Q: What does r2SCAN+U give for monoclinic AgCuScF6 [#15]?
A: The local magnetic moment on Cu is 0.80 Bohr magnetons.

Task: estimate the DFT (r2SCAN) result for Ag3Zn13 [Amm2].
Answer: colour parameter L* 95, CIE a* -1, CIELAB b* 3 and CIELAB chroma 3

Q: What does DFT (r2SCAN) give for monoclinic Sr3Be2O5 [#14]?
A: The bulk elastic modulus is 73 GPa.

Task: estimate the r2SCAN with spin–orbit coupling result for BaZn(SeO4)2 [R-3].
Answer: valence-band spin splitting 0.00 meV, valence-band spin-splitting constant 0.00 eV Å, spin splitting ΔCB 0.00 meV and spin-splitting parameter α of the conduction band 0.00 eV Å